BaPtPbH2 (P63/mmc) by HSE06 -> calculated band gap 0.00 eV
FeSbO2At (P2_1/m, #11) by r²SCAN+rVV10 -> mean field temperature 334 K, Curie Weiss temperature 325 K, magnon bandwidth 71 meV, fastest magnon speed 2.0 km/s
barium stannate (R-3m, #166) by r2SCAN -> electrons per atom (filled shells, O 2p) 5.2, band centre from the valence band top (filled shells, O 2p) -1.74 eV
C14 PrMn2 (P63/mmc) by r2SCAN -> states at the Fermi level per eV per atom of its element (Pr 5d) 0.75, states at the Fermi level per eV per atom of its element (Mn 3d) 0.34